Calculated properties

O substituting for one Ru atom in the first layer of the Ru(0001) surface, optimized geometry has O off its nominal site
functional: RPBE on rescaled rev-vdW-DF2 geometries
remark: the same calculation in rev-vdW-DF2 missed its lab check on pure metals
substitution energy of O for Ru (O referenced to gas-phase H2O minus H2, Ru to solid Ru): 1.17 eV
E_seg (vs. equivalent site 4.2 Å deep, negative when this site is preferred): -2.89 eV

a C dangling bond (backed by three C) near the interface of SiO2 on diamond(111), 0.8 Å into the diamond from interface 2, total charge 0, reaction: C• + H2 → C-H + H
functional: r2SCAN+rVV10
remark: one path at one site in one model; not checked against measurements
ETS − EIS: 0.06 eV
backward barrier: 0.26 eV
total-energy change from initial to final state: -0.20 eV

gas-phase reaction BH2(NiPr2) → BH2(NHiPr) + propene
functional: transition-state theory on PBE0-D3(BJ)
remark: not checked against measurements
log10[k∞(200 °C)/s⁻¹]: -22.8
log10[k∞(300 °C)/s⁻¹]: -16.2
log10[k∞(400 °C)/s⁻¹]: -11.7

clean Rh(111), O atom (bonded to H and C) of intact adsorbed EtCOOH, surface coverage 1.01 nm⁻²
functional: PBEsol ΔSCF on r2SCAN+rVV10 geometries
remark: its lab check passed, but had no case like this
Fermi-referenced O 1s XPS binding energy calibrated to a single measured peak: 533.01 eV

InGaZnO4 in a low-density amorphous state at 4.75 g/cm³, O atom (of a hydroxyl; neighbours Ga at 1.81 Å (which has 4 O), Zn at 1.96 Å (4 O); H at 1.034 Å; 1.03 Å from the defect) at interstitial H (charge +1; as a hydroxyl; nearest metals Ga at 2.2 Å, Zn at 2.3 Å, Zn at 2.4 Å, In at 3.1 Å and Ga at 3.1 Å), broadening of 1 eV, energy axis shifted so the ZnO peak matches experiment
functional: r2SCAN with half a core hole
remark: not checked against measurements; a learned potential made the glass; includes a lasting rearrangement of the glass
O K-edge absorption cross section at the 1st of 3 peaks: 1.10 Mb
σ_abs at O K-edge peak 2 of 3: 0.91 Mb
σ_peak (O K-edge XAS, peak 3 of 3): 1.16 Mb

β-Si3N4(0001) with 6.0 NH2 and 6.0 NH per nm², band of the rock of CH3 bonded to Si (mixed with the antisymmetric Si-C stretch of CH3 bonded to Si; skeletal bend at Si bonded to two C and two N; the 2nd highest in wavenumber of 4 such; one mode per cell) at the reacting site after the step N-H* + SiMe3(NMe2) → N-SiMe2(NMe2)* + CH4, 1.5 nm² cell
functional: r2SCAN+rVV10
remark: such values missed their lab check in r2SCAN+rVV10; the product may have lower forms
harm. freq.: 785 cm-1
harmonic wavenumber ν̃ of the deuterated analogue (D instead of H): 696 cm-1

vacancy-compensated Gd-doped Pca2₁ Hf0.5Zr0.5O2, Gd on 6.25% of cation sites and vacancies on 1.56% of O sites, (111) thin film, in-plane biaxial strain -2%, one Hf15Zr15Gd2O63 quasirandom supercell, homogeneous ferroelectric switching with the path passing through the tetragonal polymorph
functional: HSE06 on r2SCAN+rVV10 geometries
remark: 4f levels left out
calculated Eg (at the transition state): 5.2 eV

SrNi3Ge2 (P6_3/mmc)
functional: PBEsol
remark: not checked against measurements
Fermi surface area (both spin channels included): 24.0 Å⁻²
average Fermi velocity: 6.02 ×10⁵ m/s
Fermi-level DOS per atom: 0.467 states/(eV atom)

reaction Ru(acac)3(g) + 15 SiHCl3(g) → RuSi(s) + 15/2 SiCl4(g) + 13/2 SiCl2(g) + 15/2 C2H2(g) + 7/2 H2(g) + 2 HCl(g) + 6 H2O(g), acac: acetylacetonate
functional: ωB97M-V with measured sublimation enthalpies and rev-vdW-DF2's formation energy of the solid
remark: this method missed its lab check
ΔH(298 K) of reaction: 24.66 eV

e + HO2 → O + OH+ + 2e (dissociative ionization, gas phase), parent molecule: hydroperoxyl radical
functional: r2SCAN-D4//ωB97X-D3(BJ)
remark: not checked against measurements
thermodynamic threshold energy at 0 K: 15.94 eV

gas-phase reaction InBr3(C2H4) → InBr3 + C2H4
functional: a collision-limit estimate on CCSD(T)//PBE0-D3(BJ)
remark: not checked against measurements
log10 of an upper bound on the high-pressure rate constant in s⁻¹ at 200 °C: 11.5
log10 of an upper bound on the high-pressure rate constant in s⁻¹ at 300 °C: 12.4
log10 of an upper bound on the high-pressure rate constant in s⁻¹ at 400 °C: 13.1

Ti(OEt)4 adsorbed on bare Cu(111), intact molecule, surface coverage 0.67 nm^-2
functional: r2SCAN+rVV10
remark: this method missed its lab check; counts from the monomer, though the vapour can be largely dimers
E_slab+ads − E_slab − E_ads,free: -1.62 eV

electron-induced breakup of a free AcOH molecule into structurally rearranged OAc⁺, a neutral hydrogen atom and 2 outgoing electrons, parent molecule: acetic acid
functional: PBE0-D3(BJ)//ωB97X-D3(BJ)
thermodynamic threshold energy at 0 K: 12.30 eV

hydrogen-terminated Si(001)-2×1 surface with SB steps in the rebonded configuration, reaction Ge2H6(g) + H* → GeH3* + GeH4(g) (exchange with a surface group; the molecule's Ge atom gives one of its own H atoms to the leaving group, and takes the surface's) at a surface Si atom that is rebonded to a step, in-plane supercell area 4.73 nm²
functional: r2SCAN+rVV10
remark: not checked against measurements
E_ads of the unreacted molecule (negative = bound): -0.37 eV
reaction energy after desorption of the gaseous product, relative to the separated reactants: -0.14 eV
E_rxn with the gaseous product still adsorbed, relative to the separated reactants: -0.36 eV
energy of desorption of the gaseous product: 0.22 eV

monoclinic HfO2 (P2_1/c), Sn on the Hf site adjacent to an O vacancy defect, charge -1, spin 1/2, on the O site with 3 Hf at a mean 2.08 Å, about C1 symmetry, nucleus: O with 3 Hf at 2.07 to 2.15 Å, 2.89 Å from the atom with the most spin
functional: HSE06
a_iso(¹⁷O): -22.9 MHz
anisotropic ¹⁷O hyperfine coupling constant b (A∥ = a + 2b): -2.61 MHz
¹⁷O quadrupole coupling constant: 0.85 MHz
quadrupolar asymmetry parameter ηQ: 0.37
spin-up minus spin-down electron count in the atom's Voronoi cell: 0.035 electrons
s-projected spin magnetization within the atom's PAW sphere: 0.003 electrons

Ge-I, F in an interstitial position adjacent to O in an interstitial position, lowest formation energy configuration for each q
functional: HSE06
E(+1/−1) - E_VBM: 0.20 eV
dε(+1/-1)/dP, referenced to the VBM: -29 meV/GPa
pressure coefficient of the energy separation from the (+1/-1) level up to the CBM: 80 meV/GPa

corundum (Al2O3), La on the Al site, charge 0, atom: Al with 6 O at 1.89 to 1.94 Å, 3.1 Å from the defect
functional: r2SCAN
net Bader charge on Al in the ground state: 2.51 e
defect-induced change in the Bader charge on aluminum: 0.00 e

amorphous SiO2 with a surface OH density of 4.1 nm⁻², C atom (in C6H16HfN2; bonded to 3 H and N; one of 2 alike) of the adsorbed product of the step O-H* + O-Hf(NEtMe)3* → (O)2Hf(NEtMe)2* + HNEtMe (earlier: Hf(NEtMe)4 binds at O-H and loses NEtMe as HNEtMe), surface coverage 0.69 nm⁻²
functional: HSE06 ΔSCF on r2SCAN+rVV10 geometries
remark: not checked against measurements; one small patch, and a learned potential made the glass; the surface is metastable, as it has a lower form; the product may have lower forms
EB(C 1s) − EB(C 1s of C bonded to 3 H and one N in gaseous TEMAH): 0.21 eV

short-circuited NbN(111)/Pca2_1-HfO2(001)/NbN(111) heterostructure with each electrode terminated by its Nb plane, 8 cation layers, rock-salt NbN strained to match the film, abrupt interfaces, single domain, polarization referenced to cubic fluorite
functional: r2SCAN+rVV10
remark: not checked against measurements
min. principal electrode strain for lattice matching to the film (tensile > 0): -3.4 %
higher principal misfit strain in the electrode fitted to the film (+ tensile, − compressive): -3.2 %

GaN (P63mc), Ge on Ga's site at the threading screw (c-type) dislocation, Burgers vector [0001], line along [0001], lowest core structure found, one defect per 10.4 Å of line
functional: r2SCAN
distance between germanium and its closest atom in the bulk, charge +1: 1.88 angstrom
Löwdin charge of Ge in the bulk, charge state +1: 1.26 e

addition reaction VOCl3 + HCl → V(OH)Cl4 in the gas phase
functional: r2SCAN-D4//ωB97X-D3(BJ)
remark: not checked against measurements
ΔH of reaction at 298 K: 66.2 kJ mol⁻¹

bare NiAl(110) surface, F atom (bonded to Si, and to Al of the surface) of intact adsorbed SiMe3F, surface coverage 1.08 nm⁻²
functional: r2SCAN ΔSCF on r2SCAN+rVV10 geometries
remark: not checked against measurements
initial-state part of the F 1s shift (relative to F bonded to Si in gaseous SiMe3F, after adding the adsorbate-free surface's work function): 2.45 eV

the reaction Ti(CH3C(CH2)CH3)Cl3* → TiCl3* + CH3C(CH2)CH3* on Al-terminated Al3Ti(110)
functional: RPBE//rev-vdW-DF2
remark: the barrier may be far too high, as the path may not begin at the reactant's lowest pose
barrier height from the adsorbed reactant to the transition state: 0.28 eV

amorphous InGaZnO_x (In/Ga/Zn molar ratio 1/1/4), Zn atom (neighbours O at 1.94, 1.96, 1.96 and 2.03 Å; nearest metal Zn at 2.64 Å; 3.41 Å from the defect) at an O vacancy (charge +1; the missing O was bonded to 1 Ga and 2 Zn; nearest metals Ga at 1.7 Å, Zn at 1.9 Å, Zn at 2.8 Å, Ga at 3.3 Å and Zn at 3.4 Å)
functional: HSE06 on r2SCAN geometries
remark: a learned potential made the glass; this form is never the stable one in HSE06
s-projected atomic spin population (PAW sphere): -0.002 electrons
l = 1 projected spin population in the atom's PAW augmentation sphere: -0.002 electrons
d contribution to the atomic spin moment inside the PAW sphere: 0.001 electrons

hydrogen interstitial defect in amorphous In-Ga-Zn oxide of metal composition In:Ga:Zn = 3:1:1, simulation cell of 168 atoms, sample ID 3
functional: DD-PBE0
remark: a learned potential made the glass; the activation energy is too high, to judge by measurements; corrected for the glass's own relaxation
long-range migration barrier from the lowest-energy site, charge state +1: 1.43 eV

the gas-phase dissociative electron attachment e⁻ + Si2H5(NiPr2) → SiH3SiHN(CH(CH3)2)2⁻ + H, parent molecule: (diisopropylamino)disilane
functional: B2GP-PLYP-D3(BJ)//ωB97X-D3(BJ)
remark: not checked against measurements
thermodynamic threshold energy at 0 K: 2.19 eV

the reaction SiBrI2* → SiI2* + Br* on Si-terminated tetragonal MoSi2(112)
functional: harmonic transition-state theory on optB88-vdW//rev-vdW-DF2
remark: the same calculation in rev-vdW-DF2 missed its lab check on barriers; the surface itself rearranges
log10 of the forward rate constant in s⁻¹ at 200 °C: 7.4
log10 of the forward rate constant in s⁻¹ at 300 °C: 8.3
log10 of the forward rate constant in s⁻¹ at 400 °C: 8.9

V_O defect in the interface region of a-HfO2 on a-InGa3Zn2O8, 0.1 Å into the amorphous HfO2 from interface 2, at a site bonded to 2 Hf + 1 In + 1 Zn, Fermi level at the VBM of amorphous InGa3Zn2O8, against O2 molecules
functional: HSE06
remark: one site in one model; the defect moves or rebonds away from this site; not converged with the cell's size; a lower structure may be missing; not checked against measurements
formation energy of the defect with charge q = +2: -3.19 eV

zinc-blende BP (F-43m), H on P's site
functional: DD-RSH-CAM
lowest thermodynamically stable charge state: -1 e

Ag_1 on clean TiN(100)
functional: RPBE
remark: the same calculation in r2SCAN+rVV10 missed its lab check on barriers; the program warned about an electronic state
hopping diffusion barrier E_hop along the lowest-barrier direction: 0.040 eV

cubic diamond (C), substitutional As adjacent to substitutional Mg, lowest formation energy configuration for each q
functional: r2SCAN
E(+1/0) - E_VBM: 1.86 eV
dε(+1/0)/dP, referenced to the VBM: 8 meV/GPa
pressure coefficient of the energy separation from the (+1/0) level up to the CBM: -3 meV/GPa

amorphous InGaZnO_x (In/Ga/Zn molar ratio 4/1/1), In atom (neighbours O at 2.07, 2.07, 2.13, 2.16 and 2.42 Å; nearest metal In at 3.31 Å; 2.84 Å from the defect) at interstitial H (charge +1; as a hydroxyl; nearest metals In at 2.7 Å, In at 2.7 Å, In at 2.8 Å, In at 3.0 Å and In at 3.1 Å)
functional: HSE06 ΔSCF on r2SCAN geometries
remark: not checked against measurements; a learned potential made the glass; the structure isn't a minimum in HSE06; includes a lasting rearrangement of the glass; without the cell's charged background, about 0.2 eV higher per unit of positive charge
In 3d core-level binding energy shift relative to the In average in the defect-free film: 0.31 eV